DFT results

We ran scalar-relativistic CCSD(T) on an isolated pair of neutral Mn and W atoms (lowest electronic state found, classical scattering by the repulsive part of the potential, by centre-of-mass energy) (remark: not checked against measurements; less sure, as one determinant describes the pair poorly) and found that its momentum-transfer cross section (at 100 eV) is 3.80 Å², its momentum-transfer cross section (at 300 eV) is 2.55 Å², its momentum-transfer cross section (at 1000 eV) is 1.52 Å² and its momentum-transfer cross section (at 3000 eV) is 0.840 Å².
We ran scalar-relativistic Hartree-Fock on the Ga–Xe pair (neutral atoms, isolated) (lowest electronic state found, classical scattering by the repulsive part of the potential, by centre-of-mass energy) (remark: not checked against measurements) and found that its momentum-transfer cross section (at 100 eV) is 4.96 Å², its momentum-transfer cross section (at 300 eV) is 3.02 Å², its momentum-transfer cross section (at 1000 eV) is 1.68 Å² and its momentum-transfer cross section (at 3000 eV) is 0.875 Å².
We ran scalar-relativistic Hartree-Fock on the O–V pair (neutral atoms, isolated) (lowest electronic state found, classical scattering by the repulsive part of the potential, by centre-of-mass energy) (remark: not checked against measurements) and found that its momentum-transfer cross section (at 100 eV) is 1.99 Å², its momentum-transfer cross section (at 300 eV) is 1.19 Å², its momentum-transfer cross section (at 1000 eV) is 0.578 Å² and its momentum-transfer cross section (at 3000 eV) is 0.238 Å².
When the Be–Sr pair (neutral atoms, isolated) (lowest electronic state found, classical scattering by the repulsive part of the potential, by centre-of-mass energy) is calculated with scalar-relativistic LDA (remark: not checked against measurements), the momentum-transfer cross section (at 100 eV) is 2.38 Å², the momentum-transfer cross section (at 300 eV) is 1.21 Å², the momentum-transfer cross section (at 1000 eV) is 0.514 Å² and the momentum-transfer cross section (at 3000 eV) is 0.198 Å².
When the Rb–I pair (neutral atoms, isolated) (lowest electronic state found, classical scattering by the repulsive part of the potential, by centre-of-mass energy) is calculated with scalar-relativistic Hartree-Fock (remark: not checked against measurements), the momentum-transfer cross section (at 100 eV) is 6.03 Å², the momentum-transfer cross section (at 300 eV) is 3.55 Å², the momentum-transfer cross section (at 1000 eV) is 1.89 Å² and the momentum-transfer cross section (at 3000 eV) is 0.986 Å².
We ran scalar-relativistic CCSD(T) on the N–Sc pair (neutral atoms, isolated) (lowest electronic state found, classical scattering by the repulsive part of the potential, by centre-of-mass energy) (remark: not checked against measurements; less sure, as one determinant describes the pair poorly) and found that its momentum-transfer cross section (at 100 eV) is 1.98 Å².
When the Li–Zn pair (neutral atoms, isolated) (lowest electronic state found, classical scattering by the repulsive part of the potential, by centre-of-mass energy) is calculated with scalar-relativistic r2SCAN (remark: not checked against measurements), the momentum-transfer cross section (at 100 eV) is 1.58 Å², the momentum-transfer cross section (at 300 eV) is 0.791 Å², the momentum-transfer cross section (at 1000 eV) is 0.315 Å² and the momentum-transfer cross section (at 3000 eV) is 0.122 Å².
When the Hf–Pb pair (neutral atoms, isolated) (lowest electronic state found, classical scattering by the repulsive part of the potential, by centre-of-mass energy) is calculated with scalar-relativistic CCSD(T) (remark: not checked against measurements), the momentum-transfer cross section (at 100 eV) is 5.97 Å² and the momentum-transfer cross section (at 300 eV) is 3.87 Å².